According to DFT-r2SCAN, ordered Zn-for-Ge substitution (1 per 16 Ge sites) in germanium (Ge) in Fd-3m, No. 227 (electrically neutral F-43m cell of Ge15Zn, shear loading along [11-2] on (111), fully relaxed apart from the imposed shear) has a d(Ge–Zn) of the most stretched bond at shear strain γ = 17.5% of 2.438 Å, a d(Ge–Zn) of the most stretched bond at shear strain γ = 21% of 2.455 Å, a d(Ge–Zn) of the most stretched bond at shear strain γ = 24.5% of 2.470 Å, a d(Ge–Zn) of the most stretched bond at shear strain γ = 28% of 2.488 Å, a d(Ge–Zn) of the most stretched bond at shear strain γ = 31.5% of 2.510 Å and a d(Ge–Zn) of the most stretched bond at shear strain γ = 35% of 2.537 Å.